Calculated properties

Ge2BiSbS5 (Cm, monoclinic) | WC (remark: doubtful: it includes the strain energy of another functional's geometry) | enthalpy of mixing ΔH_mix from the Cm end members Ge2Bi2S5 and Ge2Sb2S5: 1.468 meV atom⁻¹